AlH3Br* → AlH2Br* + H* on D0₂₃-ZrAl3(110), Al-terminated by rev-vdW-DF2 (remark: this method puts whole depositions too far uphill) => ΔE_rxn (species adsorbed separately) -0.27 eV
α-Ga2O3 (R-3c) doped with Nb on 3.12% of the Ga sites (1.3×10²¹ cm⁻³), periodic array of neutral dopants, at the undoped r2SCAN lattice, no spin-orbit coupling by TASK on r²SCAN geometries (remark: not checked against measurements) => calculated average majority-spin in-gap impurity band energy relative to the VBM 4.48 eV, calculated bottom of the majority-spin impurity band in the band gap, measured from the valence band maximum 4.47 eV, calculated energy above Ev of the top of the majority-spin impurity band in the band gap 4.49 eV, electron filling of the in-gap majority-spin dopant band 100 %, Nb character of the majority-spin in-gap impurity band 80 %, percentage of the dopant-induced majority-spin band in the gap residing on the atoms next to niobium 10 %
substitutional Ge on the W site in amorphous W39Si23N38, mean over sites by RPBE on r²SCAN geometries (remark: not checked against measurements; a learned potential made the glass; other atoms move most in some hops; some hops don't start from their lowest state; some hops end in hardly any well; some hops differ from the host atom's; sites were chosen for an easy hop of the host's atom) => vacancy-assisted diffusion activation energy measured from the W self-diffusion value (difference of migration barriers, less the binding to the vacancy) -1.10 eV
OH-terminated amorphous HfO2 (6.7 OH nm⁻²), band of the skeletal bend at Hf bonded to six O (mixed with the skeletal bend at Hf bonded to Cl and six O; antisymmetric Hf-O stretch of OH bonded to two Hf; one mode per cell) at the reacting site after the step O-H* + O-HfCl3* → (O)2HfCl2* + HCl (earlier: HfCl4 binds at O-H and loses Cl as HCl), 1.2 nm² cell by PBEsol (remark: such values missed their lab check in r2SCAN+rVV10; one small patch, and a learned potential made the glass; the product may have lower forms; less sure, as it couples to atoms that were held) => band position (harmonic approximation) 390 cm⁻¹
monoclinic ZrO2 (P21/c), As on O's site, on the O site with 3 Zr neighbours at a mean 2.09 Å, net spin 1 μB at charge +6 and 0 μB at charge +5, in a metastable form at charge +5 by HSE06 (remark: it has rearranged away from the named sites; one charge is never the lowest (negative U); an unsure charge correction) => E(5+/6+) - E_VBM 1.08 eV, E_CBM - E(5+/6+) 4.21 eV
hexagonal MoTe2, interstitial Ag by HSE06 (remark: this charge state isn't settled) => nearest-neighbour Ag–Te distance, charge state -1 2.82 angstrom
non-crystalline In-Zn oxide of metal composition In:Zn = 1:2, O atom (bonded to 3 In and 2 Zn; 2.69 Å from the defect) at an O vacancy holding one H (charge +1; as H on metal; the missing O was bonded to 2 In and 2 Zn; nearest metals Zn at 1.9 Å, In at 2.0 Å, Zn at 2.3 Å, In at 2.4 Å and Zn at 3.3 Å) by r²SCAN (remark: such values missed their lab check; a learned potential made the glass) => ¹⁷O quadrupole coupling constant (C_Q) 2.12 MHz, asymmetry parameter of the nuclear quadrupole interaction 0.35
OH-terminated amorphous InGaZnO4 (6.9 OH nm⁻²), band of the O-H stretch of hydrogen-bonded OH bonded to Hf and In (one mode per cell) at the reacting site before the step O-H* + O-HfCl3* → (O)2HfCl2* + HCl (earlier: HfCl4 binds at O-H and loses Cl as HCl), 1.2 nm² cell by PBEsol (remark: not checked against measurements; one small patch, and a learned potential made the glass) => integrated IR absorption intensity per cell, polarised along the surface normal 330 km/mol
gas-phase reaction Mo(MeCp)(CO)(NO) + SiH(OSiH3)3 → MoH(Si(OSiH3)3)(MeCp)(CO)(NO), second reactant: a molecular model of a hydride; surface modeled: silica by PW6B95-D3(BJ)//ωB97X-D3(BJ) (remark: not checked against measurements; the bond is only partly broken in the product) => ΔrH(298 K) -162.4 kJ/mol
ZrSi2 (Cmcm, orthorhombic), C interstitial migration by RPBE on rescaled r²SCAN geometries (remark: not checked against measurements; the barrier for three-dimensional diffusion is at rougher settings; one hop wasn't confirmed by a DFT saddle, so a barrier may be higher) => migration barrier for 3D diffusion without ZPE correction 1.51 eV, 3D diffusion barrier with r2SCAN zero-point correction 1.45 eV
H-covered Ge(001)-2×1, reaction GaCH3(g) + H* → GaH(CH3)* (insertion in a surface bond) at a surface Ge atom, 2.56 nm² cell by transition-state theory on ωB97M-V//r²SCAN+rVV10 (remark: not checked against measurements; a lower path may exist) => base-10 logarithm of the per-site rate (s⁻¹, per free site) of barrier crossing from the gas at 1 Torr and 300 °C -3.9, base-10 logarithm of the per-site rate (s⁻¹, per free site) of barrier crossing from the gas at 1 Torr and 400 °C -2.9, base-10 logarithm of the per-site rate (s⁻¹, per free site) of barrier crossing from the gas at 1 Torr and 500 °C -2.2, log10 k (s⁻¹) for barrier crossing from the adsorbed state, 300 °C 4.0, log10 k (s⁻¹) for barrier crossing from the adsorbed state, 400 °C 5.2, log10 k (s⁻¹) for barrier crossing from the adsorbed state, 500 °C 6.1
α-cristobalite SiO2(101) slab with single (Q3) silanols at a coverage of 4.9 nm⁻², O atom (in C2H7O3Si; bonded to H and O; accepting an H bond from O, donating an H bond to O) of the adsorbed product of the step O-SiHMe2* + O3 → O-SiMe2(OOOH)* (earlier: SiH2Me2 binds at O-H and loses H as H2), coverage 0.61 per nm² by r²SCAN on r²SCAN+rVV10 geometries (remark: the product may have lower forms) => ground-state partial charge on O from Bader analysis -0.64 e
β-Si3N4(0001) with a mixed termination of 6.0 OH nm⁻² and 6.0 NH nm⁻², etch step (*N)2(*NH)Si(OH) + HF(g) + NH3(g) → (*N)2SiF(OH)···*NH2 + NH3(g) (HF adding across the Si-N back bond (to *NH), with NH3 as the proton's relay), 1.50 nm² cell by r²SCAN+rVV10 (remark: this method missed its lab check on barriers; a higher saddle may lie on the way; a lower path may exist; the saddle covers only a later part of the step; the saddle covers only part of the step; the surface is metastable, as it has a lower form) => reverse energy barrier ΔE‡ relative to an intermediate 0.87 eV
clean GaN(10-10), C atom (bonded to 3 H and Pt; C-Pt 2.04 Å; one of 2 alike) of intact adsorbed Pt(MeCp)Me3, coverage 1.01 per nm² by HSE06 ΔSCF on r²SCAN+rVV10 geometries (remark: its lab check passed, but had no case like this; partly dissociated, with a bond stretched by over 18%; at best metastable, as a reacted form is lower) => C 1s binding energy (referenced to the vacuum level of the adsorbate-free surface, calibrated to one measured line) 288.96 eV
hydroxylated α-Al2O3(0001) surface with 15.3 bridging OH groups per nm², Hf atom (in a molecule with no bond to the surface; bonded to O and 11 C) of intact adsorbed Hf(MeCp)2Me(OMe), coverage 0.73 per nm² by r²SCAN+rVV10 => interatomic distance between bonded Hf and O atoms 1.98 angstrom, shortest Hf-C bond distance 2.25 angstrom, distance from Hf to its farthest bonded C neighbor 2.59 angstrom, vertical distance above the highest heavy atom of the adsorbate-free surface 4.1 angstrom
unpassivated Si(100) reconstructed into asymmetric dimers with p(2×2) periodicity, band of the antisymmetric C-H stretch of CH3 bonded to N (mixed with the C-H stretch of CH3 bonded to N; the lower in wavenumber of 2 such; 2 modes per cell) at the reacting site after the step HfCp(NMe2)3 → Hf(C5H5)(NMe2)2* + NMe2*, 1.2 nm² cell by rev-vdW-DF2 (remark: the product may have lower forms) => intensity-weighted mean harmonic frequency 2904 cm⁻¹